DFT results

Calculations on NiCuIn4 in P4/mmm with LDA (remark: doubtful: it includes the strain energy of another functional's geometry) yield an energy of formation of -0.10 eV/atom.

With PBEsol, we obtain for La4Al3InSe8 in Cm an energy of formation of -1.38 eV/atom.

Calculations on VCr2CoRh4 in I4/mmm with r2SCAN (remark: doubtful: it includes the strain energy of another functional's geometry) yield an energy of formation of -0.05 eV/atom.

With vdW-DF-C09, we obtain for Mg4Sc6HfZr in I4/mmm an energy of formation of -0.03 eV/atom.

Calculations on ZrUS2Se2 in Pmn2_1 with MACE-MPA-0 (machine-learned potential) yield an energy of formation of -1.29 eV/atom.

Calculations on dichromium carbide in I4/mcm with SevenNet-l3i5 (machine-learned potential) yield an energy of formation of -0.13 eV/atom.

Calculations on Zn2Hg3SeTe4 in C2 with vdW-DF-cx (remark: doubtful: it includes the strain energy of another functional's geometry) yield an energy of formation of -0.21 eV/atom.

With r2SCAN, we obtain for ordered Ta0.25Nb0.75P in Cm an energy of formation of -0.77 eV/atom.

With HSE06, we obtain for Pt6Cu2Zn in Fmmm an energy of formation of -0.27 eV/atom.

Calculations on MgIrO4 in P2_1/c with LDA (remark: doubtful: it includes the strain energy of another functional's geometry) yield an energy of formation of -1.72 eV/atom.

With LDA, we obtain for CaLa2Zn in Immm (remark: doubtful: it includes the strain energy of another functional's geometry) an energy of formation of -0.08 eV/atom.

Calculations on ordered Rb0.5Li0.5Br in Immm with optB88-vdW (remark: doubtful: it includes the strain energy of another functional's geometry) yield an energy of formation of -1.97 eV/atom.